Calculated properties

[DFT-r2SCAN] AuFe4Ta (F-43m): density of states within about 0.4 eV of the Fermi level = 0.711 states/eV per atom, spin polarisation near the Fermi level = -37.06 %, largest spin moment on one atom = 2.558 μB
[DFT-HSE06] Ni2HfSi2 (I4/mmm), hafnium-site tantalum, 1/9 substitution: density of states within about 0.4 eV of the Fermi level = 0.337 states/eV per atom
[vdW-DF2] Ir8W (I4/mmm), iridium-site copper (next to 11 Ir and 1 W), 1/24 substitution: density of states within about 0.4 eV of the Fermi level = 0.978 states/eV per atom
[DFT-PBEsol] Ni2SnSeS2 (C2/m): density of states within about 0.4 eV of the Fermi level = 0.539 states/eV per atom, shear modulus (Hill average) = 29.89 GPa, Young's modulus (Hill average) = 78.36 GPa, highest zone-centre vibration of the computed cell = 347.7 cm⁻¹, energy of mixing from SnNi2Se3 and SnNi2S3 in the P-3m1 structure = 2.843 meV/atom, Poisson's ratio (Hill average) = 0.311
[DFT-PBEsol] ordered ZrGe1.5Si0.5N4 (Imm2), neutral vacancy on the nitrogen sublattice (next to 3 Ge), supercell of 28 atoms: density of states within about 0.4 eV of the Fermi level = 0.130 states/eV per atom
[DFT-PBEsol] PdPt3Y2Ge4 (P-4m2), neutral vacancy on the platinum sublattice (4-fold site), supercell of 30 atoms: density of states within about 0.4 eV of the Fermi level = 0.487 states/eV per atom
[MS0] Hf3Y4 (I4/mmm): density of states within about 0.4 eV of the Fermi level = 1.485 states/eV per atom
[DFT-r2SCAN] NbTiZr4N6 (P3m1), neutral zirconium on the niobium site, supercell of 48 atoms: density of states within about 0.4 eV of the Fermi level = 0.349 states/eV per atom
[DFT (LDA)] Al3Ru2 (I4/mmm), aluminum-site molybdenum (next to 6 Al and 8 Ru), 1/15 substitution: density of states within about 0.4 eV of the Fermi level = 0.263 states/eV per atom
[DFT (LDA)] ZrTi2N (Cmmm), neutral Zr interstitial, 36-atom cell: density of states within about 0.4 eV of the Fermi level = 0.656 states/eV per atom
[DFT (LDA)] MoTiSeTe3 (P-1): density of states within about 0.4 eV of the Fermi level = 0.680 states/eV per atom
[r²SCAN+D3(BJ)] Sn4TaSe10 (P-3m1), neutral vacancy on the selenium sublattice (site 5 of 5), supercell of 45 atoms (remark: doubtful: the cells may differ in a second way, such as a distortion that only some of them made, so their differences needn't come from the stated change): density of states within about 0.4 eV of the Fermi level = 0.147 states/eV per atom